{"compound": "gaseous Hf(OMe)4", "system": "name: tetramethoxohafnium", "method": "CCSD(T)//ωB97X-D3(BJ)", "remark": "not checked against measurements; the ion is at best metastable", "adiabatic electron affinity [eV]": -0.72, "anion vertical detachment energy [eV]": 1.07}
{"compound": "O vacancy with added F near the amorphous SiO2/amorphous InGaZnO4 interface", "system": "at a depth of 3.3 Å in amorphous InGaZnO4 from interface 1", "method": "r2SCAN", "remark": "one site in one model; includes a wider rearrangement of the stack; a lower structure may be missing; not checked against measurements", "binding energy (positive if bound) relative to interstitial F 5.1 Å into the amorphous InGaZnO4 (Fermi level at the VBM of amorphous InGaZnO4) [eV]": 1.42}
{"compound": "O3 adsorbed on Ru(10-15) precovered with 2.2 tmm per nm²", "system": "1.35 nm² cell, tmm: trimethylenemethane", "method": "r2SCAN+rVV10//rev-vdW-DF2", "remark": "the same calculation in rev-vdW-DF2 missed its lab check on clean surfaces; an adsorbed state may be short-lived; it may split as it lands; the layer has a lower arrangement that the search missed; the search may have missed a lower arrangement of the layer", "adsorption energy (negative if bound) [eV]": -4.59}
{"compound": "Hf1 O4 Si1", "space_group": "I4_1/amd, no. 141", "system": "La_{Hf}-Ti_{Hf} associate, most stable geometry for each charge state", "method": "DD-r2SCAN", "remark": "not checked against measurements", "transition level above valence band (0/-1) [eV]": 1.62, "pressure coefficient of the transition level's height above the valence band (0/-1) [meV/GPa]": -1, "pressure coefficient of the transition level's depth below the conduction band (0/-1) [meV/GPa]": 25}
{"compound": "Ge(110), with one H on each top Ge atom", "system": "etch step (*Ge)(*GeH)2Ge• + C2F6(g) → (*Ge)(*GeH)2GeF + CF3(CF2)(g) (the dangling bond taking F from C2F6), 1.36 nm² cell", "method": "HSE06-D3(BJ)//r2SCAN+rVV10", "remark": "its k-points omit Γ, so the gap may be too wide", "calculated gap of the thin slab with its surface states (before the step) [eV]": 1.15, "highest occupied level of the slab (before the step, relative to vacuum) [eV]": -5.03, "lowest unoccupied level of the slab (before the step, relative to vacuum) [eV]": -3.88, "calculated gap of the thin slab with its surface states (at the transition state) [eV]": 1.27, "calculated gap of the thin slab with its surface states (after the step, with any gaseous product gone) [eV]": 2.47, "highest occupied level of the slab (after the step, with any gaseous product gone, relative to vacuum) [eV]": -5.36}
{"compound": "Al1 Ga1 Sb2", "space_group": "P-4m2, no. 115", "system": "F_{Sb}, ordered alloy", "method": "r2SCAN+rVV10", "remark": "this charge state isn't settled", "distance from the F atom to its nearest neighbour, Al (charge 0) [Å]": 1.88, "displacement of the F atom from the lattice site (charge 0) [Å]": 1.43, "distance from the F atom to its nearest neighbour, Al (charge -2) [Å]": 1.79, "displacement of the F atom from the lattice site (charge -2) [Å]": 1.39}
{"compound": "Ni", "space_group": "Fm-3m, no. 225", "system": "(11 -1 1)-oriented surface, unreconstructed (100) vicinal", "method": "r2SCAN+rVV10 on rescaled PBEsol geometries", "remark": "not checked against measurements", "surface energy [J/m2]": 2.91}
{"compound": "clean, 2×1-reconstructed (001) face of silicon", "system": "band of the Ge-H stretch of GeH bonded to three Si (one mode per cell) at the reacting site after the step H2O(g) → OH* + H* (at the two atoms of one dimer (bare Si and bare Ge)), cell area 2.4 nm²", "method": "r2SCAN+rVV10", "remark": "not checked against measurements; the product may have lower forms", "infrared intensity (per cell, field normal to the surface) [km/mol]": 24}
{"compound": "β-phase Si3N4 (10-10) surface with areal densities of 4.5 NH2/nm² and 4.5 NH/nm²", "system": "band of the N-H stretch of weakly hydrogen-bonded NH bonded to two Si (3 modes per cell) at the reacting site after the step N-H* + HfCl4 → N-HfCl3* + HCl, cell area 1.3 nm²", "method": "r2SCAN+rVV10", "remark": "such values missed their lab check in r2SCAN+rVV10; the product may have lower forms; rough for a hydrogen-bonded group", "anharmonic wavenumber (Morse estimate) [cm-1]": 3321}
{"compound": "C1 W1", "space_group": "P-6m2, no. 187", "system": "S_{i}, minimum-energy position, for H2S decomposing to dissolved S and free H2", "method": "r2SCAN+rVV10 on rescaled r2SCAN geometries", "remark": "not checked against measurements", "solution energy (without zero-point energy) [eV]": 6.00, "solution energy (with zero-point energy from r2SCAN) [eV]": 5.95}
{"compound": "α-Al2O3", "system": "C_{Al}-Hf_{Al} associate, charge +1, spin 1/2, about C3 symmetry, nucleus: O with 4 Al at 1.84 to 2.00 Å, 3.86 Å from the atom with the most spin, mean of 3 alike", "method": "r2SCAN on HSE06 geometries", "remark": "this charge is never the stable one", "quadrupole coupling eQVzz/h of ¹⁷O [MHz]": 2.53, "net spin on the atom (in its Voronoi cell) [electrons]": 0.005}
{"compound": "gas-phase dissociative ionization e⁻ + Fe(CO)4(PMe3) → Fe(CO)4⁺ + PMe3 + 2 e⁻", "method": "r2SCAN-D4//ωB97X-D3(BJ)", "remark": "not checked against measurements; the double hybrid and the other functionals disagree; a ground state's spin is unsure", "thermochemical threshold energy at 0 K [eV]": 10.10}
{"compound": "first transition state in the aqueous cleavage of the Ge-Ge bond of GeH(GeH3)2-GeH3 (a cluster model of germanium) by acid hydrolysis with H3O⁺", "system": "3 further explicit waters, etchant at 1 mol/L, dissociative path; at this point: Ge-Ge breaks and H transfer", "method": "B3LYP-D4/C-PCM", "Ge-Ge distance (bond to the leaving group) [Å]": 2.713, "magnitude of the imaginary frequency [cm-1]": 1201}
{"compound": "O vacancy near the interface of HfO2/SiO2 on Si(001) (model 2)", "system": "0.5 Å into the Si from interface 1, the upper (001) face of Si against SiO2, total charge 0, reaction: Si-Si + H2O → Si-OH + H-Si", "method": "RPBE", "remark": "one path at one site in one model; not checked against measurements", "energy of the initial state relative to the neutral site alone and H2O in the gas [eV]": -0.01, "energy of the transition state relative to the neutral site alone and H2O in the gas [eV]": 1.55, "energy of the final state relative to the neutral site alone and H2O in the gas [eV]": 0.12}
{"compound": "C", "space_group": "Fd-3m", "system": "B on C's site next to interstitial C, charge 0, spin 1/2, about Cs symmetry, nucleus: C with 4 C at 1.49 to 1.56 Å, 2.13 Å from the atom with the most spin, mean of 2 alike", "method": "PBEsol on HSE06 geometries", "isotropic ¹³C hyperfine coupling a [MHz]": 44.7, "axial ¹³C hyperfine coupling b (A∥ = a + 2b) [MHz]": 4.04, "net spin on the atom (in its Voronoi cell) [electrons]": 0.036}
{"compound": "C substituting for Se beside an empty Se site in the other Se sublayer of an unsupported 2H-MoSe2 monolayer", "method": "HSE06", "remark": "not checked against measurements", "binding energy (positive if they attract) (between neutral defects) [eV]": 1.37}